DFT results

Formula & Functional & Remark & Result \\
\hline
rock-salt MgO(100)/InSe(0001) (P6̄m2) & r2SCAN+rVV10 & - & work of separation 0.296 J/m2; minimum interfacial distance 3.21 Å; interface dipole (ID) 0.0184 eV \\
Co on a Si(111) substrate & r²SCAN & - & interfacial energy -0.668 J/m2 \\
WTeS/HfSe₂ heterobilayer & r2SCAN+rVV10 with HSE06 band edges & this method failed a lab check: barrier for holes & valence band lineup (HfSe₂ measured from WTeS) 0.153 eV \\
tetragonal HfSiS(001)/hexagonal Co(0001) & r2SCAN+rVV10 & - & work of separation 1.75 J/m2; minimum interfacial distance 2.16 Å; V_CPD -0.296 eV \\
tetragonal Zr₃GeO₈(001)/monoclinic HfZrO₄(001) [ferroelectric hafnia (100)] & r2SCAN+rVV10 & - & work of separation 3.41 J/m2; minimum interfacial distance 2.14 Å; interface dipole (ID) -0.144 eV \\
orthorhombic Si₂CN₄(100)/trigonal SrMg₂Sb₂(0001) heterointerface & r2SCAN+rVV10 with HSE06 band edges & - & valence band lineup (Si₂CN₄ measured from SrMg₂Sb₂) -2.19 eV; conduction band lineup (Si₂CN₄ measured from SrMg₂Sb₂) 2.28 eV \\
C in Al at 750 K & r²SCAN & - & Gibbs energy of GB segregation -0.471 eV; grain boundary segregation energy for the lowest-energy site -0.771 eV; excess volume per solute atom 6.55 Å^3 \\
cubic CaS(100)/orthorhombic Sr₂Ta₂O₇(010) & r2SCAN+rVV10 & - & work of separation 0.635 J/m2; minimum interfacial distance 2.41 Å; interface dipole (ID) -0.240 eV \\
cubic HoTl(110) contact to orthorhombic La₂TiO₅(010) & r2SCAN+rVV10 with HSE06 band edges & this method failed a lab check: a barrier's change between two metals on one substrate; 4f levels left out & n-type Schottky barrier height 0.742 eV; p-type Schottky barrier height 4.35 eV \\
Fd-3m LaRh2(110) on F-43m TiPtGe(110) & r2SCAN+rVV10 & - & minimum interfacial distance 2.28 Å; interface dipole (ID) -0.319 eV \\
Rh(111) on PbF2(111) (fluorite structure) & r2SCAN+rVV10 & - & interface spacing 2.22 Å \\
Fm-3m TiN(100) on C2/m SrBi2O4(100) & r2SCAN+rVV10 & - & minimum interfacial distance 2.16 Å; interface dipole (ID) 0.764 eV \\